Relaxed structures from a DFT study of interstitial O at the (112)[1-10] symmetric tilt grain boundary in C11b WSi2

They can include metastable forms and reference structures, such as a clean host or a free molecule. Learned potentials proposed many of the starting structures, and made any amorphous part.

A periodic cell (OSi112W56), relaxed in r2SCAN with the first 20 atoms held:
169
Lattice="9.0838 0 0 4.5419 9.0292 0 0 0 28.2656" pbc="T T T"
W 1.135 0.499 0
W 5.677 0.499 0
W 5.677 5.014 0
W 10.219 5.014 0
Si 3.406 3.992 1.119
Si 7.948 3.992 1.119
Si 7.948 8.506 1.119
Si 12.49 8.506 1.119
Si 5.677 2.716 1.341
Si 10.219 2.716 1.341
Si 5.677 7.231 1.341
Si 10.219 7.231 1.341
Si 5.677 2.716 26.925
Si 10.219 2.716 26.925
Si 5.677 7.231 26.925
Si 10.219 7.231 26.925
Si 3.406 3.992 27.147
Si 7.948 3.992 27.147
Si 7.948 8.506 27.147
Si 12.49 8.506 27.147
W 3.419 1.679 2.208
W 7.961 1.679 2.209
W 3.419 6.194 2.208
W 7.961 6.193 2.208
Si 1.149 0.542 2.759
Si 5.691 0.542 2.76
Si 5.691 5.056 2.759
Si 10.233 5.056 2.759
Si 3.425 3.945 3.552
Si 7.967 3.945 3.554
Si 7.967 8.461 3.554
Si 12.508 8.462 3.555
W 5.697 2.809 4.092
W 10.239 2.81 4.093
W 5.697 7.324 4.089
W 10.239 7.324 4.092
Si 3.429 1.69 4.754
Si 7.971 1.69 4.757
Si 3.429 6.205 4.752
Si 7.972 6.204 4.753
Si 5.704 0.549 5.419
Si 1.162 0.551 5.414
Si 5.704 5.064 5.414
Si 10.245 5.067 5.415
W 3.436 3.949 6.097
W 7.977 3.95 6.102
W 7.976 8.47 6.099
W 12.52 8.468 6.098
Si 5.709 2.825 6.707
Si 10.251 2.833 6.712
Si 5.708 7.346 6.695
Si 10.252 7.347 6.713
Si 3.44 1.693 7.407
Si 7.986 1.693 7.413
Si 3.437 6.212 7.403
Si 7.985 6.209 7.404
W 1.168 0.575 8.026
W 5.722 0.573 8.026
W 5.711 5.079 8.01
W 10.256 5.092 8.004
Si 3.446 3.98 8.699
Si 7.987 3.972 8.715
Si 7.992 8.488 8.712
Si 12.529 8.496 8.722
Si 5.718 7.332 9.264
Si 5.714 2.827 9.365
Si 10.266 2.843 9.366
Si 10.255 7.347 9.37
W 3.444 1.698 10.012
W 3.452 6.249 10.022
W 7.997 6.221 10.015
W 8.001 1.72 10.071
Si 1.181 0.54 10.594
Si 5.72 0.57 10.58
Si 5.727 5.08 10.57
Si 10.261 5.094 10.556
Si 3.448 3.989 11.335
Si 7.994 3.942 11.407
Si 7.946 8.521 11.391
Si 12.556 8.521 11.426
W 5.755 7.251 11.804
W 5.69 2.826 11.902
W 10.341 2.914 11.885
W 10.236 7.356 11.928
Si 3.452 1.8 12.767
Si 3.366 6.301 12.76
Si 7.995 6.284 12.757
Si 7.959 1.719 12.879
Si 5.647 0.531 13.011
Si 5.684 5.012 12.995
Si 10.242 5.048 13.005
O 9.696 1.449 13.16
Si 5.514 7.63 14.072
W 7.916 8.522 14.144
W 3.383 4.022 14.158
W 7.869 4.034 14.161
W 12.229 8.463 14.272
Si 1.042 0.854 14.694
Si 10.136 5.013 15.245
Si 5.576 0.526 15.288
Si 5.636 5.005 15.253
Si 3.333 1.786 15.472
Si 7.863 1.772 15.513
Si 7.934 6.292 15.52
Si 3.283 6.251 15.554
W 10.156 2.825 16.334
W 5.618 2.829 16.378
W 5.628 7.289 16.392
W 10.149 7.332 16.372
Si 3.349 3.96 16.906
Si 7.888 3.964 16.914
Si 7.875 8.49 16.899
Si 12.436 8.485 16.92
Si 1.078 0.565 17.6
Si 5.621 0.562 17.708
Si 5.622 5.09 17.687
Si 10.164 5.076 17.698
W 3.347 1.698 18.231
W 7.9 1.701 18.243
W 3.354 6.218 18.256
W 7.894 6.216 18.261
Si 5.627 2.821 18.907
Si 10.17 2.805 18.889
Si 10.166 7.333 18.912
Si 5.628 7.327 18.975
Si 3.359 3.959 19.563
Si 7.903 3.961 19.565
Si 7.901 8.48 19.559
Si 12.444 8.48 19.564
W 1.092 0.562 20.228
W 10.179 5.073 20.245
W 5.634 0.561 20.25
W 5.633 5.072 20.254
Si 3.365 1.681 20.857
Si 7.908 1.682 20.861
Si 3.364 6.197 20.867
Si 7.91 6.198 20.865
Si 5.641 2.818 21.56
Si 10.183 2.82 21.55
Si 5.641 7.337 21.566
Si 10.183 7.335 21.556
W 3.372 3.941 22.166
W 7.915 3.941 22.167
W 7.914 8.458 22.168
W 12.457 8.458 22.169
Si 1.105 0.543 22.844
Si 10.189 5.055 22.849
Si 5.647 0.542 22.852
Si 5.647 5.056 22.851
Si 3.38 1.683 23.511
Si 7.922 1.683 23.512
Si 3.379 6.197 23.514
Si 7.923 6.197 23.514
W 5.655 2.804 24.173
W 10.197 2.803 24.169
W 5.655 7.318 24.174
W 10.196 7.318 24.172
Si 3.385 3.94 24.713
Si 7.927 3.94 24.713
Si 7.927 8.456 24.712
Si 12.469 8.456 24.713
Si 1.12 0.539 25.506
Si 5.662 0.538 25.508
Si 5.662 5.053 25.508
Si 10.204 5.052 25.507
W 3.392 1.677 26.056
W 7.934 1.677 26.056
W 3.391 6.191 26.057
W 7.934 6.191 26.057

A slab (OSi112W56), relaxed in r2SCAN with the first 20 atoms held:
169
Lattice="9.0838 0 0 4.5419 9.0292 0 0 0 40.47" pbc="T T F"
Si 5.676 2.762 17.906
Si 10.218 2.762 17.906
Si 5.676 7.276 17.906
Si 10.218 7.276 17.906
Si 3.405 4.038 18.129
Si 7.947 4.038 18.129
Si 7.947 8.552 18.129
Si 12.489 8.552 18.129
W 1.134 0.542 19.252
W 5.676 0.542 19.252
W 5.676 5.057 19.252
W 10.218 5.057 19.252
Si 3.405 4.036 20.371
Si 7.947 4.036 20.371
Si 7.947 8.551 20.371
Si 12.489 8.551 20.371
Si 5.676 2.761 20.596
Si 10.218 2.761 20.596
Si 5.676 7.275 20.596
Si 10.218 7.275 20.596
O 4.616 1.973 5.832
Si 7.974 2.196 6.498
Si 3.411 6.647 6.536
Si 7.952 6.699 6.508
Si 3.174 1.915 6.607
W 5.679 2.755 7.326
W 10.18 2.856 7.396
W 5.674 7.334 7.37
W 10.226 7.316 7.378
Si 3.37 4.005 7.931
Si 7.945 8.54 7.942
Si 7.923 4.008 7.994
Si 12.486 8.513 7.966
Si 1.105 0.612 8.483
Si 5.708 0.58 8.538
Si 5.666 5.108 8.457
Si 10.219 5.129 8.509
W 3.411 1.745 9.236
W 7.933 1.745 9.263
W 3.409 6.25 9.267
W 7.938 6.263 9.259
Si 5.672 2.863 9.893
Si 10.214 2.857 9.892
Si 5.676 7.368 9.88
Si 10.214 7.361 9.889
Si 3.4 4.001 10.521
Si 7.945 4.003 10.54
Si 7.942 8.517 10.525
Si 12.49 8.508 10.537
W 1.134 0.609 11.204
W 5.673 0.603 11.205
W 5.674 5.119 11.206
W 10.214 5.12 11.216
Si 3.405 1.724 11.843
Si 7.944 1.729 11.841
Si 3.405 6.243 11.843
Si 7.942 6.246 11.84
Si 5.674 2.864 12.526
Si 10.217 2.862 12.53
Si 5.674 7.379 12.527
Si 10.215 7.379 12.53
W 3.404 3.992 13.147
W 12.488 8.507 13.15
W 7.945 3.992 13.151
W 7.944 8.507 13.15
Si 1.132 0.593 13.812
Si 5.675 0.593 13.816
Si 5.675 5.109 13.813
Si 10.216 5.108 13.817
Si 3.403 1.728 14.491
Si 7.946 1.729 14.492
Si 3.404 6.243 14.491
Si 7.945 6.244 14.491
W 5.675 2.854 15.149
W 10.217 2.853 15.15
W 5.675 7.367 15.151
W 10.217 7.368 15.15
Si 3.404 3.989 15.691
Si 7.946 3.989 15.692
Si 7.945 8.504 15.691
Si 12.488 8.503 15.692
Si 1.134 0.586 16.48
Si 5.675 0.586 16.481
Si 5.675 5.101 16.48
Si 10.218 5.101 16.481
W 3.405 1.723 17.039
W 7.947 1.722 17.039
W 3.405 6.237 17.039
W 7.947 6.237 17.039
W 3.405 1.721 21.464
W 7.947 1.721 21.464
W 3.405 6.235 21.464
W 7.947 6.235 21.464
Si 1.134 0.585 22.018
Si 5.676 0.585 22.018
Si 5.676 5.099 22.018
Si 10.218 5.099 22.018
Si 3.405 3.987 22.809
Si 7.946 3.987 22.809
Si 7.947 8.502 22.809
Si 12.488 8.502 22.809
W 5.675 2.852 23.352
W 10.217 2.852 23.352
W 5.675 7.366 23.352
W 10.217 7.366 23.352
Si 3.404 1.73 24.01
Si 7.946 1.73 24.01
Si 3.404 6.245 24.01
Si 7.946 6.245 24.01
Si 1.133 0.592 24.683
Si 5.675 0.592 24.683
Si 5.675 5.107 24.683
Si 10.217 5.107 24.683
W 3.404 3.993 25.355
W 7.946 3.993 25.355
W 7.946 8.507 25.355
W 12.488 8.507 25.355
Si 5.675 2.869 25.975
Si 10.217 2.869 25.975
Si 5.675 7.384 25.975
Si 10.217 7.384 25.975
Si 3.404 1.732 26.66
Si 7.946 1.732 26.66
Si 3.404 6.246 26.66
Si 7.946 6.246 26.66
W 1.133 0.613 27.294
W 5.675 0.613 27.294
W 5.675 5.128 27.294
W 10.217 5.128 27.294
Si 3.404 4.001 27.957
Si 7.946 4.001 27.957
Si 7.946 8.516 27.957
Si 12.488 8.516 27.957
Si 5.675 2.864 28.621
Si 10.217 2.864 28.621
Si 5.675 7.378 28.621
Si 10.216 7.378 28.621
W 3.404 1.742 29.259
W 7.946 1.742 29.259
W 3.404 6.257 29.259
W 7.946 6.257 29.259
Si 1.133 0.618 29.922
Si 5.675 0.618 29.922
Si 5.675 5.133 29.922
Si 10.217 5.133 29.922
Si 3.404 3.991 30.586
Si 7.946 3.991 30.586
Si 7.946 8.506 30.586
Si 12.488 8.506 30.586
W 5.675 2.877 31.201
W 10.217 2.877 31.201
W 5.675 7.392 31.201
W 10.217 7.392 31.201
Si 3.404 1.74 31.984
Si 7.945 1.74 31.984
Si 3.404 6.255 31.984
Si 7.945 6.255 31.984
Si 1.133 0.633 32.476
Si 5.675 0.633 32.476
Si 5.675 5.148 32.476
Si 10.216 5.148 32.476
W 3.403 3.952 33.094
W 7.945 3.952 33.094
W 7.945 8.467 33.094
W 12.487 8.467 33.094
Si 5.674 3.355 33.966
Si 10.216 3.355 33.966
Si 5.674 7.87 33.966
Si 10.216 7.87 33.966

A slab (OSi112W56), relaxed in r2SCAN with the first 20 atoms held:
169
Lattice="9.0838 0 0 4.5419 9.0292 0 0 0 40.47" pbc="T T F"
Si 5.676 2.762 17.906
Si 10.218 2.762 17.906
Si 5.676 7.276 17.906
Si 10.218 7.276 17.906
Si 3.405 4.038 18.129
Si 7.947 4.038 18.129
Si 7.947 8.552 18.129
Si 12.489 8.552 18.129
W 1.134 0.542 19.252
W 5.676 0.542 19.252
W 5.676 5.057 19.252
W 10.218 5.057 19.252
Si 3.405 4.036 20.371
Si 7.947 4.036 20.371
Si 7.947 8.551 20.371
Si 12.489 8.551 20.371
Si 5.676 2.761 20.596
Si 10.218 2.761 20.596
Si 5.676 7.275 20.596
Si 10.218 7.275 20.596
Si 3.407 2.213 6.501
Si 7.949 2.213 6.501
Si 3.407 6.727 6.501
Si 7.949 6.727 6.501
W 5.678 2.813 7.373
W 10.22 2.813 7.373
W 5.678 7.328 7.373
W 10.22 7.328 7.373
Si 3.407 4.011 7.984
Si 7.949 4.011 7.984
Si 7.949 8.525 7.984
Si 12.491 8.525 7.984
Si 1.136 0.601 8.484
Si 5.678 0.601 8.484
Si 5.678 5.115 8.484
Si 10.22 5.115 8.484
W 3.408 1.74 9.261
W 7.949 1.74 9.261
W 3.408 6.254 9.261
W 7.949 6.254 9.261
Si 5.678 2.853 9.884
Si 10.22 2.853 9.884
Si 5.678 7.367 9.884
Si 10.22 7.367 9.884
Si 3.407 3.996 10.536
Si 7.949 3.996 10.536
Si 7.949 8.511 10.536
Si 12.491 8.511 10.536
W 1.136 0.605 11.209
W 5.678 0.605 11.209
W 5.678 5.119 11.209
W 10.22 5.119 11.209
Si 3.407 1.728 11.84
Si 7.949 1.728 11.84
Si 3.407 6.243 11.84
Si 7.949 6.243 11.84
Si 5.678 2.862 12.527
Si 10.22 2.862 12.527
Si 5.678 7.376 12.527
Si 10.22 7.376 12.527
W 3.407 3.992 13.15
W 7.949 3.992 13.15
W 7.949 8.507 13.15
W 12.491 8.507 13.15
Si 1.136 0.593 13.813
Si 5.677 0.593 13.813
Si 5.677 5.108 13.813
Si 10.219 5.108 13.813
Si 3.407 1.728 14.491
Si 7.948 1.728 14.491
Si 3.406 6.243 14.491
Si 7.948 6.243 14.491
W 5.677 2.853 15.15
W 10.219 2.853 15.15
W 5.677 7.368 15.15
W 10.219 7.368 15.15
Si 3.406 3.989 15.691
Si 7.948 3.989 15.691
Si 7.948 8.503 15.691
Si 12.49 8.503 15.691
Si 1.135 0.586 16.48
Si 5.677 0.586 16.48
Si 5.677 5.101 16.48
Si 10.219 5.101 16.48
W 3.406 1.722 17.039
W 7.948 1.722 17.039
W 3.406 6.237 17.039
W 7.948 6.237 17.039
W 3.404 1.72 21.464
W 7.946 1.72 21.464
W 3.404 6.235 21.464
W 7.946 6.235 21.464
Si 1.133 0.585 22.018
Si 5.675 0.584 22.017
Si 5.675 5.099 22.018
Si 10.217 5.099 22.018
Si 3.404 3.986 22.809
Si 7.946 3.986 22.808
Si 7.945 8.501 22.809
Si 12.488 8.501 22.809
W 5.674 2.851 23.352
W 10.216 2.851 23.353
W 5.674 7.366 23.353
W 10.216 7.366 23.352
Si 3.403 1.73 24.011
Si 7.945 1.73 24.01
Si 3.403 6.244 24.011
Si 7.945 6.244 24.01
Si 1.132 0.591 24.683
Si 5.674 0.592 24.682
Si 5.673 5.106 24.683
Si 10.216 5.106 24.683
W 3.402 3.991 25.356
W 7.945 3.992 25.354
W 7.944 8.507 25.355
W 12.487 8.506 25.356
Si 5.674 2.869 25.975
Si 10.216 2.868 25.976
Si 5.673 7.384 25.977
Si 10.215 7.383 25.973
Si 3.404 1.732 26.661
Si 7.944 1.731 26.656
Si 3.403 6.245 26.662
Si 7.942 6.247 26.659
W 1.133 0.613 27.299
W 5.674 0.612 27.292
W 5.672 5.127 27.293
W 10.214 5.126 27.295
Si 3.402 4.001 27.96
Si 7.943 4 27.953
Si 7.943 8.517 27.957
Si 12.488 8.515 27.958
Si 5.671 2.866 28.62
Si 10.217 2.863 28.625
Si 5.676 7.378 28.63
Si 10.215 7.376 28.612
W 3.403 1.743 29.264
W 7.942 1.742 29.256
W 3.407 6.256 29.264
W 7.944 6.255 29.255
Si 1.119 0.618 29.92
Si 5.673 0.613 29.916
Si 5.673 5.134 29.922
Si 10.219 5.128 29.917
Si 3.398 3.991 30.596
Si 7.946 3.998 30.577
Si 7.948 8.505 30.58
Si 12.487 8.503 30.585
W 5.678 2.879 31.198
W 10.214 2.862 31.214
W 5.662 7.417 31.22
W 10.215 7.383 31.185
Si 7.934 1.755 31.927
Si 3.446 1.741 32.004
Si 7.94 6.24 31.97
Si 3.389 6.253 31.994
Si 5.706 0.616 32.476
Si 1.281 0.675 32.536
Si 5.659 5.147 32.477
Si 10.21 5.149 32.464
W 3.401 3.952 33.103
W 7.941 3.97 33.076
W 8.022 8.435 33.078
W 12.53 8.477 33.095
Si 10.296 7.792 33.91
Si 5.682 3.357 33.976
Si 10.203 3.406 34
Si 5.744 7.705 34.007
O 0.49 0.416 34.079

A slab (OSi112W56), relaxed in r2SCAN with the first 20 atoms held:
169
Lattice="9.0838 0 0 4.5419 9.0292 0 0 0 40.47" pbc="T T F"
Si 5.676 2.762 17.906
Si 10.218 2.762 17.906
Si 5.676 7.276 17.906
Si 10.218 7.276 17.906
Si 3.405 4.038 18.129
Si 7.947 4.038 18.129
Si 7.947 8.552 18.129
Si 12.489 8.552 18.129
W 1.134 0.542 19.252
W 5.676 0.542 19.252
W 5.676 5.057 19.252
W 10.218 5.057 19.252
Si 3.405 4.036 20.371
Si 7.947 4.036 20.371
Si 7.947 8.551 20.371
Si 12.489 8.551 20.371
Si 5.676 2.761 20.596
Si 10.218 2.761 20.596
Si 5.676 7.275 20.596
Si 10.218 7.275 20.596
Si 3.406 2.214 6.5
Si 7.948 2.214 6.5
Si 3.407 6.728 6.5
Si 7.948 6.728 6.5
W 5.677 2.813 7.373
W 10.219 2.813 7.373
W 5.677 7.328 7.373
W 10.219 7.328 7.373
Si 3.407 4.011 7.985
Si 7.949 4.011 7.985
Si 7.949 8.525 7.985
Si 12.491 8.525 7.985
Si 1.136 0.601 8.484
Si 5.678 0.601 8.484
Si 5.678 5.116 8.484
Si 10.22 5.116 8.484
W 3.407 1.74 9.261
W 7.949 1.74 9.261
W 3.407 6.255 9.261
W 7.949 6.255 9.261
Si 5.678 2.853 9.884
Si 10.22 2.853 9.884
Si 5.678 7.367 9.884
Si 10.22 7.367 9.884
Si 3.407 3.996 10.536
Si 7.949 3.996 10.536
Si 7.949 8.511 10.536
Si 12.491 8.511 10.536
W 1.136 0.605 11.209
W 5.678 0.605 11.209
W 5.678 5.119 11.209
W 10.219 5.119 11.209
Si 3.406 1.729 11.84
Si 7.948 1.729 11.84
Si 3.407 6.243 11.84
Si 7.948 6.243 11.84
Si 5.677 2.862 12.527
Si 10.219 2.862 12.527
Si 5.677 7.376 12.527
Si 10.219 7.376 12.527
W 3.406 3.992 13.15
W 7.948 3.992 13.15
W 7.948 8.507 13.15
W 12.49 8.507 13.15
Si 1.135 0.593 13.813
Si 5.677 0.593 13.813
Si 5.677 5.108 13.813
Si 10.219 5.108 13.813
Si 3.406 1.728 14.491
Si 7.948 1.728 14.491
Si 3.406 6.243 14.491
Si 7.948 6.243 14.491
W 5.677 7.368 15.15
W 10.219 7.368 15.15
W 5.677 2.853 15.15
W 10.219 2.853 15.15
Si 3.406 3.989 15.691
Si 7.948 3.989 15.691
Si 7.948 8.503 15.691
Si 12.489 8.503 15.691
Si 1.135 0.586 16.48
Si 5.677 0.586 16.48
Si 5.677 5.101 16.48
Si 10.218 5.101 16.48
W 3.406 1.722 17.039
W 7.947 1.722 17.039
W 3.406 6.237 17.039
W 7.947 6.237 17.039
W 3.407 1.72 21.464
W 7.949 1.72 21.464
W 3.407 6.235 21.464
W 7.949 6.235 21.464
Si 1.136 0.584 22.018
Si 5.678 0.584 22.017
Si 5.678 5.099 22.018
Si 10.22 5.099 22.018
Si 3.407 3.986 22.809
Si 7.949 3.986 22.808
Si 7.949 8.501 22.809
Si 12.492 8.501 22.809
W 5.678 2.851 23.352
W 10.22 2.851 23.352
W 5.678 7.365 23.353
W 10.221 7.365 23.352
Si 3.408 1.729 24.01
Si 7.95 1.729 24.01
Si 3.408 6.243 24.01
Si 7.95 6.244 24.009
Si 1.138 0.59 24.683
Si 5.679 0.591 24.682
Si 5.679 5.105 24.683
Si 10.222 5.105 24.683
W 3.408 3.991 25.356
W 7.952 3.991 25.354
W 7.95 8.506 25.355
W 12.493 8.506 25.356
Si 5.681 2.869 25.974
Si 10.223 2.867 25.975
Si 5.68 7.383 25.977
Si 10.222 7.382 25.972
Si 3.411 1.731 26.661
Si 7.952 1.73 26.656
Si 3.411 6.245 26.661
Si 7.95 6.246 26.658
W 1.141 0.612 27.298
W 5.682 0.612 27.291
W 5.68 5.126 27.292
W 10.222 5.125 27.294
Si 3.411 4.001 27.959
Si 7.952 3.999 27.953
Si 7.952 8.516 27.956
Si 12.496 8.514 27.957
Si 5.68 2.865 28.619
Si 10.226 2.862 28.625
Si 5.685 7.378 28.63
Si 10.224 7.375 28.611
W 3.413 1.742 29.263
W 7.951 1.741 29.256
W 3.416 6.255 29.263
W 7.953 6.254 29.254
Si 1.129 0.617 29.919
Si 5.682 0.612 29.915
Si 5.683 5.133 29.921
Si 10.229 5.127 29.916
Si 3.408 3.99 30.595
Si 7.955 3.997 30.576
Si 7.958 8.503 30.579
Si 12.496 8.502 30.584
W 5.689 2.878 31.197
W 10.224 2.861 31.214
W 5.672 7.416 31.219
W 10.225 7.382 31.184
Si 7.944 1.753 31.926
Si 3.457 1.74 32.003
Si 7.95 6.239 31.969
Si 3.399 6.252 31.992
Si 5.717 0.615 32.474
Si 1.291 0.674 32.534
Si 5.669 5.146 32.476
Si 10.221 5.148 32.463
W 3.411 3.952 33.102
W 7.951 3.968 33.075
W 8.033 8.434 33.077
W 12.54 8.475 33.093
Si 10.307 7.792 33.91
Si 5.692 3.356 33.975
Si 10.214 3.405 33.999
Si 5.755 7.707 34.006
O 0.501 0.416 34.078
